* the gas-phase dissociation MgCl(NEt2)⁻ → MgCl⁻ + NEt2: ωB97M-V//ωB97X-D3(BJ) (remark: not checked against measurements) energy of dissociation at 0 K 1.87 eV
* reaction NHCl2⁺(g) → NCl2⁺(g) + H(g): ωB97M-V//ωB97X-D3(BJ) (remark: not checked against measurements) energy of dissociation at 0 K 3.90 eV
* gas-phase dissociation SiCl3(dmae)⁻ → SiCl3⁻ + dmae, dmae: 2-dimethylaminoethoxo: ωB97M-V//ωB97X-D3(BJ) (remark: not checked against measurements) energy of dissociation at 0 K 2.36 eV
* reaction Mo(CO)3(NH3)⁺(g) → Mo(CO)3(g) + NH3⁺(g): ωB97M-V//ωB97X-D3(BJ) (remark: not checked against measurements; far from the other functionals) energy of dissociation at 0 K 4.46 eV
* the gas-phase dissociation InCl2(OPh)⁺ → InCl2 + OPh⁺: ωB97M-V//ωB97X-D3(BJ) (remark: not checked against measurements) energy of dissociation at 0 K 2.89 eV
* gas-phase dissociation CuCp(C2H4)⁺ → CuCp⁺ + C2H4: ωB97M-V//ωB97X-D3(BJ) (remark: not checked against measurements) energy of dissociation at 0 K 1.82 eV
* gas-phase dissociation Ta(NtBu)(NMe2)⁺ → Ta(NtBu)⁺ + NMe2: ωB97M-V//ωB97X-D3(BJ) (remark: not checked against measurements; a ground state's spin is unsure; spin-contaminated) energy of dissociation at 0 K 4.43 eV
* O⁻ + Ni(OH) dissociation channel of isolated NiO(OH)⁻: ωB97M-V//ωB97X-D3(BJ) (remark: not checked against measurements) energy of dissociation at 0 K 5.00 eV
* the gas-phase dissociation IrOCl2⁻ → IrOCl + Cl⁻: ωB97M-V//ωB97X-D3(BJ) (remark: not checked against measurements) energy of dissociation at 0 K 2.28 eV
* gas-phase dissociation WCl5(NHMe)⁻ → WCl5⁻ + NHMe: ωB97M-V//ωB97X-D3(BJ) (remark: not checked against measurements; far from the other functionals) energy of dissociation at 0 K 2.41 eV
* the gas-phase dissociation c-C4F7⁻ → C4F6 (SMILES FC1(F)[C]C(F)(F)C1(F)F) + F⁻, parent molecule: heptafluorocyclobutyl radical: ωB97M-V//ωB97X-D3(BJ) (remark: not checked against measurements) energy of dissociation at 0 K 5.09 eV
* gas-phase dissociation PdF4⁺ (in loosely held pieces) → PdF3 + F⁺: ωB97M-V//ωB97X-D3(BJ) (remark: not checked against measurements; a ground state's spin is unsure) energy of dissociation at 0 K 5.78 eV